| compound | space group | case | theory | remark | result |
|---|---|---|---|---|---|
| FeCo3 | I4/mmm | - | r²SCAN | - | width of the energy range where the principal components of Re ε differ in sign 0.00 eV; mean imaginary part of the interband dielectric function from 800 to 2500 nm 27 |
| Zr3TiSb2P2 | P3m1 | - | r²SCAN | - | bare Drude plasma energy 2.33 eV; lowest of the three principal unscreened plasma energies 2.02 eV; lowest-energy plasmon 18.16 eV; solar absorptance at zero transmittance 48 %; luminous transmittance T_lum for a 10 nm thin film 27 %; width of the energy range where the principal components of Re ε differ in sign 0.00 eV |
| Mg2Rh3Bi | P-3m1 | - | r²SCAN | - | ρλ product along the least favorable axis 21.3 ×10⁻¹⁶ Ω m² |
| Ba2PtAuAl4 | Amm2 | - | r²SCAN | - | number of 3p electrons per aluminum atom in filled states 2.5; occupied Al 3p band center relative to the Fermi level -2.84 eV |
| Sr3Zn2Ga4 | C2/m | - | r²SCAN | - | average net Bader charge per Sr atom 1.38 e; average net Bader charge per Zn atom -0.49 e; average net Bader charge per Ga atom -0.79 e |
| SrRhGa3 | I4mm | - | r²SCAN | - | ρλ product along the least favorable axis 16.7 ×10⁻¹⁶ Ω m² |
| Sr2LuCrO6 | C2/m | - | r2SCAN+U | - | energy above the convex hull 92 meV per atom; crystallographic density Dx 6.50 g/cm³ |
| Sr2MnTeO6 | P21/c | - | r2SCAN+U | - | effective mass of electrons 0.47 m_0 |
| KCd(CO3)F | P-6c2 | - | r²SCAN | - | stiffness coefficient c11 79.5 GPa; stiffness coefficient c12 40.9 GPa; stiffness coefficient c13 26.8 GPa; stiffness coefficient c33 106 GPa; stiffness coefficient c44 16.0 GPa |
| Sr3Ge2O7 | I4/mmm | - | r²SCAN | - | energy separation ΔE to the next valence band 0.00 eV |
| C6HF3N4 | P2_12_12_1 | - | r2SCAN+rVV10 | - | effective mass of electrons 9.80 m_0 |
| LiSc3I8 | R-3m | - | r2SCAN+rVV10 | - | magnetic moment at the Sc site 0.46 μ_B |
| RuRh3In4 | P4/mmm | - | r²SCAN | - | number of 4d electrons per ruthenium atom in filled states 7.6; occupied Ru 4d band center relative to the Fermi level -1.70 eV; number of 4d electrons per rhodium atom in filled states 8.5; occupied Rh 4d band center relative to the Fermi level -2.46 eV; number of 5s electrons per indium atom in filled states 0.9; occupied In 5s band center relative to the Fermi level -6.84 eV |
| Mg4VPt5 | P4/mmm | - | r²SCAN | - | electric field gradient Vzz at V 2.70 ×10²¹ V/m²; V-site field-gradient asymmetry parameter 0.54; V quadrupolar coupling constant CQ (absolute value) 3.39 MHz; highest V NQR frequency 0.704 MHz |
| Na5HF4 | R-3m | - | HSE | - | calculated E_gap 4.8 eV |
| Sc2Pt6Al15 | Cmcm | - | r²SCAN | - | total DOS at the Fermi energy calculated with SOC 0.31 per eV per atom; spin-orbit-corrected cohesive energy E_coh 4.99 eV atom⁻¹ |
| ScRh3In2 | Cmmm | - | r²SCAN | - | enthalpy of formation -0.8 eV atom⁻¹ |
| Hf3CuZn8 | R3m | - | r²SCAN | - | magnetization 0.11 T; P(EF) -15 % |
| La4As2N2Se | C2/m | - | r2SCAN+rVV10 | - | electronic density of states at the Fermi level N(EF) 0.042 per eV per atom |
| Rb3Tl3MnCl8 | R-3m | - | r2SCAN+U+rVV10 | - | magnetization 0.11 T |
| KNaSnBr6 | P-31c | 119Sn Mössbauer spectrum | r2SCAN+rVV10 | - | tin isomer shift referenced to SnO2 or CaSnO3 1.02 mm/s; nuclear quadrupole splitting of Sn 0.03 mm/s; electric field gradient Vzz at Sn -0.34 ×10²¹ V/m²; Sn-site field-gradient asymmetry parameter 0.00 |
| KCu(CO3)F | Pmc2_1 | - | r²SCAN | - | stiffness coefficient c11 112 GPa; stiffness coefficient c12 43.9 GPa; stiffness coefficient c13 43.9 GPa; stiffness coefficient c22 70.3 GPa; stiffness coefficient c23 41.4 GPa; stiffness coefficient c33 113 GPa |
| ScZr2In | I4/mmm | - | r²SCAN | - | average net Bader charge per Sc atom 1.16 e; average net Bader charge per Zr atom 0.24 e; average net Bader charge per In atom -1.64 e |
| CaOsF6 | R-3 | - | HSE | - | calculated minimum direct energy gap 2.36 eV |
| Eu3(BO3)2F3 | C2/c | - | r2SCAN shifted to the HSE06 gap | - | refractive index in the long-wavelength limit 1.93; electronic dielectric constant 3.73; refractive index at a wavelength of 589 nm 2.08; Δn(λ → ∞) 0.221; double refraction for 589 nm light 0.349; Vd 5.0 |
| Y2Sc3Ga4 | P2_1/c | - | r²SCAN | - | electric field gradient Vzz at Y 3.32 ×10²¹ V/m²; Y-site field-gradient asymmetry parameter 0.33 |
| AlMo4Te4Se4 | F-43m | - | r²SCAN | - | mean atomic volume 24 A^3/atom |
| Rb2PbCeO4 | P2/m | - | r2SCAN shifted to the HSE06 gap | - | refractive index in the long-wavelength limit 2.06; electronic dielectric constant 4.24; refractive index at a wavelength of 589 nm 2.14; Δn(λ → ∞) 0.206; double refraction for 589 nm light 0.242; Vd 18 |
| Sr3BiP | Pm-3m | - | r2SCAN+rVV10 | - | K0 34 GPa |
| La2PtAgZn | P2_1/m | - | r²SCAN | metallic, and in good metals electrons carry most of the heat | Pugh's ratio B/G 3.76; speed of longitudinal sound waves 2.91 km s⁻¹; transverse sound velocity 1.29 km s⁻¹; mean sound speed 1.46 km s⁻¹; TD 148 K; minimum lattice thermal conductivity 0.36 W m⁻¹ K⁻¹ |
| Sr2PdAuGa4 | Amm2 | - | r²SCAN | - | stiffness coefficient c44 14.6 GPa; stiffness coefficient c55 19.9 GPa; stiffness coefficient c66 45.6 GPa |
| RbCoIrS3 | P21/m | - | r²SCAN | - | number of 3p electrons per sulfur atom in filled states 4.7; S 3p-band center vs. VBM (occupied states) -3.96 eV |